compound & space group & case & method & remark & result \\
\hline
β-gallium(III) oxide & - & In atom occupying a Ga lattice site adjacent to a Ga vacancy defect, charge -1, spin 1, on the Ga site with 4 O at a mean 1.84 Å and the Ga site with 6 O at a mean 2.00 Å, about Cs symmetry, nucleus: Ga with 6 O at 1.92 to 2.10 Å, 8.52 Å from the atom with the most spin, mean of 2 alike & HSE06 hybrid DFT & the isotropic part lacks core polarization & ⁶⁹Ga isotropic hyperfine coupling -43.9 MHz; axial hyperfine coupling constant b of ⁶⁹Ga (with A∥ = a + 2b) -0.21 MHz \\
ligand-exchange pathway from Ti(CH$_3$)Cl$_3$ + Zn(C$_2$H$_5$)$_2$ to Ti(C$_2$H$_5$)Cl$_3$ + Zn(C$_2$H$_5$)(CH$_3$) in the gas phase & - & - & ωB97X-D3(BJ) & - & new Ti–C bond length in the first product 2.01 Å; Mayer's bond order for the new titanium-carbon bond in the first-listed product 1.14; net atomic charge of Ti in the first product by Hirshfeld partitioning 0.44 e; r(Zn–C) for the bond formed in the second product 1.94 Å; Zn–C Mayer bond order in the second product (new bond) 1.01; partial atomic charge of zinc in the second product (Hirshfeld method) 0.48 e \\
free-standing (101)-cut membrane of rutile-structured GeO$_2$ (P42/mnm) comprising 6 cationic layers & - & 2×1 cell, 2 × (O → 2 F) on each face, 46 Å² cell & r2SCAN+rVV10 & not checked against measurements; the k-mesh can miss a band edge & electron affinity from the bulk CBM, averaged over both surfaces 6.66 eV \\
SiH$_2$I$_2$* on Co/Si-terminated CoSi(100) with Si* preadsorbed at 13.7 nm⁻² & - & A = 1.17 nm² & r2SCAN+rVV10//rev-vdW-DF2 & the same calculation in rev-vdW-DF2 missed its lab check on clean surfaces; the slab's lower magnetic state isn't used & adsorbate binding energy (negative = attractive) -0.61 eV \\
B at the coincidence interface of Cu(111) with N-terminated WC-type TaN(0001) & - & one solute atom per 0.66 nm², matched at 4:3 surface cells, rotated by 30°, TaN strained by -0.6% and -0.6% & r2SCAN meta-GGA & not checked against measurements; an idealized interface, with no sites tried inside the TaN; the fracture surfaces are metastable & free-surface segregation energy from an interstitial site in bulk Cu (negative if bound), solute on the Cu fracture surface -0.36 eV \\
an O vacancy near the interface of amorphous SiO2 on monolayer MoS2 & - & 4.5 Å into the amorphous SiO2 from interface 1, total charge 0, reaction: Si-Si + H2O → Si-OH + H-Si & HISS & one path at one site in one model; may include a change elsewhere in the stack; not checked against measurements & E$_{TS}$ relative to neutral site + H$_2$O(g) 2.06 eV \\
fluorinated wurtzite ZnO(10$\bar{1}$0) (F coverage 11.9 nm⁻²) & - & C atom (bonded to 3 H and O) of intact adsorbed MeOH, surface concentration Γ = 0.75 nm⁻² & r2SCAN+rVV10 & the surface is metastable, as it has a lower form & bond length d(C-H) 1.09 Å; bond length d(C-O) 1.44 Å; vertical distance above the highest heavy atom of the adsorbate-free surface 1.4 Å \\
interstitially incorporated W in amorphous SiO$_2$ & - & 0 charge state, average over supercells & HSE06 on r2SCAN geometries & not checked against measurements; a learned potential made the glass; an electronic state is unsure; a lower path may be missing & overall barrier to travel 10 Å from the most stable position 3.01 eV \\
gaseous NbH(OiPr)2 & - & name: hydridodiisopropoxoniobium & ωB97M-V//ωB97X-D3(BJ) & not checked against measurements; a ground state's spin is unsure & adiabatic electron affinity E$_{ea}$ 0.18 eV \\
adsorbate-free Ir(111) & - & Cl atom (in Cl3Ti; bonded to Ti) of the adsorbed product of the step TiCl4 → TiCl3* + Cl*, surface concentration Γ = 0.98 nm⁻² & RPBE ΔSCF on r2SCAN+rVV10 geometries & its lab check passed, but had no case like this; the product may have lower forms & binding energy of the Cl 2p3/2 photoemission line (zero at the Fermi level, calibrated using one measured line) 198.15 eV \\
monoclinic HfO2 & P21/c & Ti on Hf's site next to interstitial N, charge 0, spin 1/2, about C1 symmetry, nucleus: Ti with 7 O at 1.94 to 2.54 Å and 1 N at 2.04 Å, part of the defect, 2.04 Å from the atom with the most spin & DD-PBE0 on HSE06 geometries & transition-metal guests' couplings missed their lab check; this charge is never the stable one; much of the isotropic part may be the PAW potential's error; the orbital term is left out, and may be large & A$_{iso}$(⁴⁷Ti) 1.94 MHz \\
intermediate of the gas-phase ligand exchange WOF4 + Al(N(CH3)2)3 → WO(N(CH3)2)F3 + Al(N(CH3)2)2F & - & spin singlet, original and newly formed bonds coexisting & ωB97X-D3(BJ) & - & Al–F distance (bond formed in the reaction) 1.78 Å; Mayer bond order of the Al–F bond formed in the reaction 0.67 \\
bilayer of H-WSeTe (Se-W-Te from the bottom) in AbA CbC stacking & - & stacking written from the bottom layer up, anion sites capitalized & r2SCAN+rVV10 & not checked against measurements & VBM at K relative to the vacuum level above -4.160 eV; layer 1 contribution to the VBM (layers counted from the bottom) 99 %; layer 2 contribution to the VBM (layers counted from the bottom) 1 %; energy of the conduction band bottom at K with the top-side vacuum level set to zero -3.304 eV; layer 1 contribution to the CBM (layers counted from the bottom) 0.00 %; layer 2 contribution to the CBM (layers counted from the bottom) 100 % \\
Al on Hf's site near the interface of amorphous HfO2 on amorphous InGaZn4O7 & - & 1.0 Å into the amorphous HfO2 from interface 1, at a site bonded to 5 O & HSE06 hybrid DFT & one site in one model & total spin moment in charge state -1 0.00 Bohr magnetons; length of the shortest bond formed by the Al atom, with O, charge state -1 1.769 Å; IAO-based partial atomic charge on Al at total charge -1 1.16 e \\
adsorbate-free Co(0001) & - & Ta atom (bonded to 5 Cl, and to 3 Co of the surface) of intact adsorbed TaCl5, surface concentration Γ = 1.19 nm⁻² & PBEsol ΔSCF on r2SCAN+rVV10 geometries & not checked against measurements; about the mean of a spin-split line; less sure for a transition metal in a compound & Ta 4f7/2 BE shift from Ta with 5 bonded Cl neighbors in TaCl$_5$ vapor (WF of the adsorbate-free surface added) -4.24 eV \\
low-density amorphous InGaZnO$_4$ (4.75 g/cm³) & - & Zn atom (neighbours O at 1.89, 1.90, 2.03 and 2.04 Å; nearest metal In at 2.87 Å; 7.02 Å from the defect) at an O vacancy holding one H (charge 0; as H on metal; the missing O was bonded to 1 In, 1 Ga and 1 Zn; nearest metals In at 2.1 Å, Zn at 2.1 Å, Ga at 3.0 Å, Ga at 3.5 Å and Zn at 3.7 Å) & r2SCAN meta-GGA & a learned potential made the glass; this form is never the stable one in HSE06 & spin-up minus spin-down s-electron count in the atomic PAW sphere 0.001 electrons; p spin population ρ$_p$ inside the atom's PAW sphere 0.002 electrons; d-orbital spin population in the atom's PAW sphere 0.005 electrons \\
δ-titanium nitride & - & diffusion of Ti-site Mn via Ti vacancies, path: the lowest for long-range travel & DFT (PBEsol) & a rival form or path lies close; it may have changed its form; not checked against measurements & E$_m$(ΔV/V$_0$ = -1.5%, hydrostatic strain) 3.543 eV; minimum hopping barrier among orientations at ε = -1% under uniaxial stress σ ∥ [100] 3.401 eV; minimum hopping barrier among orientations at ε = +1% under uniaxial stress σ ∥ [100] 3.187 eV \\
ZrSiO4 & I41/amd & P on Si's site next to a vacancy of Zr, charge -1, C1 symmetry & r2SCAN meta-GGA & - & average P–O bond length over 2 bonds to the defect P 1.506 Å; d(O–O) at the defect 1.484 Å; net μ$_{spin}$ 0 Bohr magnetons \\
the aqueous equilibrium [ScCl(H2O)5]²⁺ ⇌ [ScCl(OH)(H2O)4]⁺ + H⁺ & - & - & PBE0-D3(BJ)/SMD//B3LYP-D4 with 12 explicit outer waters & the same calculation in ωB97M-V/SMD missed its lab check; the method's mean absolute error on like measurements is 2.2 log units & acid ionization constant (pK_a) at 25 °C 1.7 \\
orthorhombic-phase (100) Hf$_{0.5}$Zr$_{0.5}$O$_2$ on top of a-SiO$_2$ & - & Si atom (bonded to 4 O at 1.60 to 1.65 Å; 3.0 Å from the defect's centre; 1.0 Å into the amorphous SiO2 from the interface) at an O vacancy with 2 La in place of Hf and Zr beside it (charge 0; 0.8 Å into the orthorhombic Hf0.5Zr0.5O2 from the interface) in a stack & HSE06 ΔSCF & atoms' shifts narrowly missed their lab check; one small model of the interface; the alloy is an ordered stand-in; includes a wider rearrangement of the stack; atoms move off their sites; the frozen core made Si's shifts 12% too large in test molecules & core-level shift (CLS) of Si 2p from its mean binding energy inside the pristine (defect-free) amorphous SiO$_2$ 0.51 eV \\
clean C54 TiSi$_2$(001) surface & - & F atom (bonded to Ti, and to Ti of the surface; one of 2 alike) of intact adsorbed TiF4, surface concentration Γ = 0.64 nm⁻² & PBEsol ΔSCF on r2SCAN+rVV10 geometries & not checked against measurements; the thin slab distorts; the surface is metastable, as it has a lower form & BE(F 1s) + Φ(adsorbate-free surface) − BE(F 1s, F bonded to Ti in TiF$_4$ gas) -4.15 eV \\
breakdown of CCF$_2$ already adsorbed on rhodium (100) into CF$_2$* and adsorbed C & - & - & harmonic transition-state theory on r2SCAN+rVV10//rev-vdW-DF2 & the same calculation in rev-vdW-DF2 missed its lab check on barriers & log10 k$_{fwd}$ (s⁻¹) at 200 °C 3.2; log10 k$_{fwd}$ (s⁻¹) at 300 °C 5.0; log10 k$_{fwd}$ (s⁻¹) at 400 °C 6.3; 300 °C reverse rate constant per site at unit coverages, log10(k/s⁻¹) -2.0 \\
non-crystalline In–Ga–Zn oxide with [In]:[Ga]:[Zn] = 3:2:1 & - & In atom (bonded to 6 O; 2.60 Å from the defect) at interstitial H (charge -1; as a hydroxyl; nearest metals Ga at 2.6 Å, Ga at 2.6 Å, In at 2.6 Å, Ga at 2.6 Å and In at 2.7 Å) & HSE06 on r2SCAN geometries & such values missed their lab check, which had only other elements; a learned potential made the glass; it may ionize in a larger cell; metals trap two of the electrons, and in HSE06 such forms are almost never as stable as charge +1; the sign means little, as η is near 1 & C_Q (e²qQ/h) of ¹¹⁵In 240 MHz \\
hexagonal lanthana & - & F atom occupying an O lattice site adjacent to a N atom occupying an O lattice site, charge -1, spin 1/2, on the O site with 6 La at a mean 2.73 Å and the O site with 4 La at a mean 2.39 Å, about Cs symmetry, nucleus: O with 4 La at 2.32 to 2.46 Å, 2.46 Å from the atom with the most spin, mean of 2 alike & DD-PBE0 on HSE06 geometries & this charge is never the stable one; the defect's images may have set the spin's place & ¹⁷O hyperfine coupling (A$_{xx}$ + A$_{yy}$ + A$_{zz}$)/3 -2.40 MHz; anisotropic ¹⁷O hyperfine coupling constant b (A∥ = a + 2b) -3.49 MHz; ∫(ρ↑ − ρ↓) dV over the atom's Voronoi cell 0.063 electrons \\